First-principles data

a L1₁-ordered PtCu(10-10) slab (5.5 Å film) was studied in SevenNet-0 (machine-learned potential), where its surface energy σ equals 1.80 J m-2.
Within MACE-MPA-0 (machine-learned potential), Pb4TeSSe2 in I4/mmm is found to have a bulk elastic modulus of 43 GPa.
Within DFT-PBEsol, a monoclinic Al1 B3 Cr1(010) slab in Cm (5.9 Å film) (remark: doubtful) is found to have a surface energy σ of 2.70 J m-2.
Within DFT-PBE, the (0001) surface of corundum-type Ti2O3 in R-3c (9.3 Å film) is found to have a DOS near EF (about ±0.2 eV) of 1.064 states/eV per atom.
The (100) face of vanadium(IV) oxide(R) (4.6 Å film) was studied in DFT-PBE, where its work function Φ equals 5.48 eV. Experiment gives VO2 (P21/c) a work function of 4.81 eV.
Within PET-OMAD-S+D3(BJ) (machine-learned potential), monoclinic ordered Sn0.5Ge0.5Se2 in C2/m is found to have a formation energy from the elements of -0.26 eV atom⁻¹.
An atomically thin sheet of Bi1 Sb1 Sn1 Te4 was studied in DFT-PBEsol, where its IP equals 5.11 eV.
Within DFT-r2SCAN, the Sb(In) defect in rhombohedral In1 Pb1 Te2 in R-3m (1 in 7) (remark: doubtful: it includes the strain energy of another functional's geometry) is found to have a substitution energy E_sub of 0.79 eV.
Li5PCl2 in P2/m was studied in DFT-PBE, where its cell length a equals 7.157 Å, its cell parameter along the b axis equals 4.140 Å and its c-axis lattice parameter equals 10.06 Å.
Within DFT-PBE, the V(Mo)^{0} defect in hexagonal C2 Mo1 Si1 in P6_3mc (32-atom cell, from the pure elements) is found to have a formation energy E_f of 2.36 eV.
S substituting for O (site 4 of 4) in Ba2LaCu3O7 in Pmmm (1 in 14) was studied in PBE+rVV10L (remark: doubtful: it includes the strain energy of another functional's geometry), where its substitution energy E_sub equals 2.63 eV.
Within DFT (LDA), a MoPt2-type VPt2(001) slab (16.9 Å film) is found to have a DOS near EF (about ±0.2 eV) of 1.059 states/eV per atom.